Computed values

transition-state theory on r2SCAN+rVV10 predicts that the reaction Mo(CO)6 → Mo(CO)5* + CO* at a full inhibitor layer of butanal (bound by butanal → C4H7O* + ½ H2; 5.6 per nm²) on TiN (100), bare (1.78 nm² cell, gas at 10 Pa) (remark: not checked against measurements; from a constrained structure, not a true saddle; with estimated vibrations) has a log10 of the forward prefactor in s⁻¹ at 250 °C, with the adsorbed state as the initial state of 10.6 and a log10 of the rate constant from the adsorbed state in s⁻¹ at 250 °C of -8.5.

transition-state theory on rev-vdW-DF2//r2SCAN+rVV10 gives TiBr4 adsorbed on a full inhibitor layer of (dimethylamino)trimethylsilane (bound by SiMe3(NMe2) + H* → SiC3H9* + C2H7N; 2.8 per nm²), less one molecule per cell, on amorphous SiO2 with 4.1 OH per nm² (1.45 nm² cell, gas at 10 Pa) (remark: not checked against measurements; one patch of a glass that a learned potential made; the slab has a lower form; with estimated vibrations) a log10(θ) at adsorption-desorption equilibrium for the intact molecule, 400 °C, reactions ignored of -10.5.

transition-state theory on optB88-vdW//r2SCAN+rVV10 gives the reaction HfCl4 → HfCl3* + Cl* at a full inhibitor layer of 1,3-dimethylimidazol-2-ylidene (bound by IMe + H* → C5H9N2*; 0.8 per nm²) on amorphous HfO2 with 6.7 OH per nm² (1.19 nm² cell, gas at 10 Pa) (remark: not checked against measurements; from a constrained structure, not a true saddle; in the adsorbed product the ligand only bridges to the surface; no saddle was found; one patch of a glass that a learned potential made; the product can fall back, so it assumes a further step that takes 1 s; with estimated vibrations) a log₁₀ of the net reaction rate per surface site (s⁻¹) at 150 °C, side reactions ignored of -4.2, a log₁₀ of the net reaction rate per surface site (s⁻¹) at 250 °C, side reactions ignored of -3.2 and a log₁₀ of the net reaction rate per surface site (s⁻¹) at 350 °C, side reactions ignored of -2.6.

transition-state theory on r2SCAN+rVV10 gives the reaction Cu(dmap)2 → C10H23CuN2O2* + H* (by C-H scission; Cu(dmap)2 = bis(1-dimethylamino-2-propoxo)copper) on bare (111) face of copper (1.48 nm² cell, gas at 10 Pa) (remark: this method missed its lab check on sticking probabilities; a lower, reacted state exists; with estimated vibrations) an Arrhenius activation energy of the reaction from the adsorbed state at 250 °C of 1.03 eV, a log10 of the forward prefactor in s⁻¹ at 250 °C, with the adsorbed state as the initial state of 12.9, a log10 of the rate constant from the adsorbed state in s⁻¹ at 250 °C of 2.9, a log kb (base 10, backward reaction, s⁻¹) at 250 °C of 6.7 and a log10 of the reactive uptake coefficient at 250 °C of 0.0.

optB88-vdW//r2SCAN+rVV10 gives tris(acetylacetonato)ruthenium adsorbed on a full inhibitor layer of (dimethylamino)trimethylsilane (bound by SiMe3(NMe2) → SiC5H14N* + ½ H2; 1.9 per nm²), less one molecule per cell, on bare (0001) face of ruthenium (1.57 nm² cell) (remark: not checked against measurements) an adsorption energy for molecular (undissociated) adsorption, negative if favorable of -1.12 eV.

rev-vdW-DF2//r2SCAN+rVV10 predicts that the reaction Ta(NtBu)(NMe2)3 → C10H26N4Ta* + H* (by C-H scission; Ta(NtBu)(NMe2)3 = (tert-butylimido)tris(dimethylamido)tantalum) at a full inhibitor layer of aniline (bound by aniline → C6H6N* + ½ H2; 2.7 per nm²) on bare (110) face of tungsten (1.48 nm² cell) (remark: not checked against measurements; a product has no bond to the surface, and might desorb; the inhibitors move aside, over an unknown barrier) has a reaction energy with the products still adsorbed, referenced to the separated reactants of -0.08 eV.